Simulation summary

Formula; Case; Functional; Remark; Electric quadrupole coupling constant C_Q of the O-17 nucleus [MHz]
amorphous InGaZnO4; "O atom (bonded to 1 In and 3 Zn; 3.28 Å from the defect) at an O vacancy (charge 0; the missing O was bonded to 1 In and 3 Zn; nearest metals In at 1.6 Å, Zn at 1.8 Å, Zn at 2.2 Å, Zn at 2.6 Å and In at 3.2 Å)"; HSE06 on r2SCAN geometries; "such values missed their lab check; a learned potential made the glass"; -2.86